Simulation summary

LaPbS₂Cl in P2₁/m was studied in HSE06, where its formation energy per atom equals -1.71 eV atom⁻¹.

Within r2SCAN+D3(BJ), LiSnP in R-3m (remark: doubtful: it includes the strain energy of another functional's geometry) is found to have a formation energy per atom of -0.43 eV atom⁻¹.

Within r2SCAN, K₂AuAgS₂ in C2/m is found to have a formation energy per atom of -0.81 eV atom⁻¹.

Within HSE06, Y2TiNbGe2 in P-4m2 (remark: doubtful: it includes the strain energy of another functional's geometry) is found to have a formation energy per atom of -0.80 eV atom⁻¹.

KCdSb in P4/nmm was studied in r2SCAN (remark: doubtful: it includes the strain energy of another functional's geometry), where its formation energy per atom equals -0.52 eV atom⁻¹.

TiNbGaC in P6₃mc was studied in SG4, where its formation energy per atom equals -0.77 eV atom⁻¹.

Within r2SCAN+D3(BJ), AgSb₃S₆ in C2/m (remark: doubtful: it includes the strain energy of another functional's geometry) is found to have a formation energy per atom of -0.27 eV atom⁻¹.

AuGeBi in P3m1 was studied in HSE06, where its formation energy per atom equals 0.15 eV atom⁻¹.

LuWN3 in Ama2 was studied in LDA (remark: doubtful: it includes the strain energy of another functional's geometry), where its formation energy per atom equals -1.26 eV atom⁻¹.

Within PBEsol, ordered AlAs₀.₆₂₅Sb₀.₃₇₅ in R3m is found to have a formation energy per atom of -0.28 eV atom⁻¹.

ordered BeHgS₀.₅Te₁.₅ in Pmm2 was studied in HSE06, where its formation energy per atom equals -0.35 eV atom⁻¹.

NiPt₃ in Pmmm was studied in BLYP (remark: doubtful: it includes the strain energy of another functional's geometry), where its formation energy per atom equals 0.03 eV atom⁻¹.

MgYAl in P6₃/mmc was studied in OFR2, where its formation energy per atom equals -0.32 eV atom⁻¹.

Within vdW-DF3-opt2, Sn₂PbSi₅ in Cm is found to have a formation energy per atom of 0.21 eV atom⁻¹.

CsYIn₂I₆ in R3 was studied in LDA, where its formation energy per atom equals -1.37 eV atom⁻¹.

V4Se3S5 in Cm was studied in rVV10, where its formation energy per atom equals -0.85 eV atom⁻¹.

Within PET-MAD-S 1.6 (machine-learned potential), K₆PbGeSe₆ in Cm is found to have a formation energy per atom of -1.14 eV atom⁻¹.

CuMg2AlS4 in I-4 was studied in r2SCAN, where its formation energy per atom equals -1.32 eV atom⁻¹.

Nb₅Ir in Cmmm was studied in PET-OMat-S (machine-learned potential), where its formation energy per atom equals -0.26 eV atom⁻¹.

Li2Zn in Cmcm was studied in PBEsol, where its formation energy per atom equals -0.12 eV atom⁻¹.

Within AM05, Zr4GaSnC2 in P-6m2 is found to have a formation energy per atom of -0.84 eV atom⁻¹.

Within PBEsol, LiYS₂ in P-3m1 is found to have a formation energy per atom of -1.87 eV atom⁻¹.

BAl₃N₂As₂ in Cm was studied in HSE06, where its formation energy per atom equals -0.59 eV atom⁻¹.

TiPd₂Sb in P4/mmm was studied in MS-B86bl, where its formation energy per atom equals -0.60 eV atom⁻¹.